Computed values

formula & system & method & remark & result \\
\hline
W(NtBu)2(NMe2)2 adsorbed on amorphous SiO2 with 4.1 Si-CH3 per nm² & coverage 0.34 per nm², intact & rev-vdW-DF2//r2SCAN+rVV10 & not checked against measurements; one small patch, and a learned potential made the glass & binding energy to the surface (negative if bound) -0.79 eV \\
RuO4 adsorbed on bare Ge(100), with buckled dimers (p(2×2)) & coverage 0.78 per nm², intact & rev-vdW-DF2//r2SCAN+rVV10 & the same calculation in r2SCAN+rVV10 missed its lab check & binding energy to the surface (negative if bound) -2.63 eV \\
BH3 adsorbed on bare RuAl(110) & coverage 1.00 per nm², intact & r2SCAN+rVV10 & this method missed its lab check; partly dissociated, with a bond stretched by over 18%; counts from the monomer, though the vapour can be largely dimers & binding energy to the surface (negative if bound) -2.91 eV \\
acetone adsorbed on Si(100)-(2×1), with one OH and one H on each dimer, and every OH on the same side of the row & coverage 0.85 per nm², intact & ωB97M-V//r2SCAN+rVV10 & not checked against measurements; at best metastable, as a reacted form is lower in r2SCAN+rVV10 & binding energy to the surface (negative if bound) -0.68 eV \\
(bis(trimethylsilyl)amido)diethylindium adsorbed on hydroxylated α-Al2O3(0001), with 15.3 bridging OH per nm² & coverage 0.73 per nm², intact & HSE06-D3//r2SCAN+rVV10 & not checked against measurements & binding energy to the surface (negative if bound) -1.80 eV \\
Hf(MeCp)2Me(OMe) adsorbed on hydroxylated monoclinic HfO2(-111), with 2.3 terminal OH and 2.3 bridging OH per nm² & coverage 0.76 per nm², intact & RPBE-D3//r2SCAN+rVV10 & not checked against measurements & binding energy to the surface (negative if bound) -1.21 eV \\
atomic H adsorbed on TiN(111), with a full layer of F in the places of the next N & coverage 1.08 per nm² & RPBE & not checked against measurements; an idealized termination; a bond of the surface opens & binding energy to the surface (negative if bound) -1.13 eV; E_ads (vs. ½ H2) 1.16 eV \\
HfCl4 on an initially clean (110) surface of InAs & coverage 0.64 per nm², intact & RPBE-D3//r2SCAN+rVV10 & the same calculation in r2SCAN+rVV10 missed its lab check & binding energy to the surface (negative if bound) -0.95 eV \\
Hf(OMe)4 adsorbed on 4H-SiC(0001), with one OH on each top Si atom & coverage 1.02 per nm², intact & RPBE-D3//r2SCAN+rVV10 & not checked against measurements; an idealized termination; counts from the monomer, though the vapour can be largely dimers & binding energy to the surface (negative if bound) -1.30 eV \\
atomic N adsorbed on Ru(0001), with a quarter layer of O in hcp hollows (2×2) & coverage 0.99 per nm² & rev-vdW-DF2 & not checked against measurements & binding energy to the surface (negative if bound) -5.65 eV; E_ads (vs. ½ N2) -0.49 eV \\
CH3CHO adsorbate on Mo(110) & - & r2SCAN+rVV10//rev-vdW-DF2 & the same calculation in rev-vdW-DF2 missed its lab check & ΔE_ads (negative for stable adsorption) -2.40 eV; E_form (ref. CH4(g), H2O(g), H2(g)) 0.47 eV \\
SiMe3(NMe2) adsorbed on β-Si3N4(0001) with 6.0 OH and 6.0 NH per nm² & coverage 0.67 per nm², intact & RPA+rSE@PBEsol//r2SCAN+rVV10 & not checked against measurements; the surface is metastable, as it has a lower form & binding energy to the surface (negative if bound) -0.85 eV \\
Rh(hfac)(CO)2 adsorbed on Rh(211) & hfac: hexafluoroacetylacetonate & r2SCAN+rVV10//rev-vdW-DF2 & the same calculation in rev-vdW-DF2 missed its lab check; the slab's lower magnetic state isn't used & ΔE_ads (negative for stable adsorption) -4.66 eV; formation energy (reference states: Rh(s), CH4(g), H2O(g), HF(g), H2(g)) 10.75 eV \\
atomic O adsorbed on GaAs(100)-(2×2), ending in As dimers with one H each & coverage 0.78 per nm² & rev-vdW-DF2//r2SCAN+rVV10 & not checked against measurements; at best metastable, as a reacted form is lower in r2SCAN+rVV10; a bond of the surface opens & binding energy to the surface (negative if bound) -5.15 eV; E_ads (vs. ½ O2) -2.07 eV \\
benzotriazole adsorbed on bare Cu2O(111) & coverage 0.81 per nm², intact & rev-vdW-DF2//r2SCAN+rVV10 & - & binding energy to the surface (negative if bound) -1.75 eV \\
SiCl4 adsorbed on the clean La2O3(0001) surface of the hexagonal phase & coverage 0.83 per nm², intact & ωB97M-V//r2SCAN+rVV10 & not checked against measurements; at best metastable, as a reacted form is lower in r2SCAN+rVV10 & binding energy to the surface (negative if bound) -1.76 eV \\
SiCl3N(CH3)2/CoSi(100) with mixed Co/Si termination & - & RPBE//rev-vdW-DF2 & the same calculation in rev-vdW-DF2 missed its lab check; an adsorbed state has a lower form, perhaps behind a barrier & ΔE_ads (negative for stable adsorption) 0.33 eV; formation energy relative to CH4(g), NH3(g), SiH4(g), HCl(g) and H2(g) 0.14 eV \\
WOF4 adsorbed on Si-terminated t-WSi2(112) & - & optB88-vdW//rev-vdW-DF2 & the same calculation in rev-vdW-DF2 missed its lab check & ΔE_ads (negative for stable adsorption) -0.69 eV; formation energy w.r.t. W(s) + HF(g) + H2O(g) + H2(g) -3.20 eV \\
adsorbed SF6 on a hydroxylated rutile SnO2(110) slab with 4.7 terminal OH and 4.7 bridging OH per square nanometre & coverage 0.78 per nm², intact & r2SCAN+rVV10 & not checked against measurements; depends on the slab's thickness & binding energy to the surface (negative if bound) -0.31 eV \\
H2O adsorbed on Si-terminated TiSi2(111) (Strukturbericht C54) & - & optB88-vdW//rev-vdW-DF2 & the same calculation in rev-vdW-DF2 missed its lab check & ΔE_ads (negative for stable adsorption) -0.33 eV \\
acetylacetone (enol) adsorbed on bare rutile TiO2(110) & coverage 0.87 per nm², intact & rev-vdW-DF2//r2SCAN+rVV10 & depends on the slab's thickness; at best metastable, as a reacted form is lower in r2SCAN+rVV10 & binding energy to the surface (negative if bound) -1.39 eV \\
Ni(iPr-amd)2 adsorbed on Ni/Si-terminated NiSi(111) precovered with 2.6 Si per nm² & 1.54 nm² cell, iPr-amd: N,N'-diisopropylacetamidinate & optB88-vdW//rev-vdW-DF2 & the same calculation in rev-vdW-DF2 missed its lab check on clean surfaces; the surface itself rearranges; the layer rearranges into a higher form than its reference, and a lower one may exist & ΔE_ads (negative for stable adsorption) -3.56 eV \\
acetone adsorbed on a free monolayer of MoS2 & coverage 0.72 per nm², intact & RPBE-D3//r2SCAN+rVV10 & not checked against measurements & binding energy to the surface (negative if bound) -0.35 eV \\
SiH4 on AlN(0001) where there are three F to every four outermost Al atoms & coverage 1.00 per nm², intact & RPBE-D3//r2SCAN+rVV10 & not checked against measurements; the slab has an unscreened polarization field; a bond of the surface opens & binding energy to the surface (negative if bound) -0.79 eV \\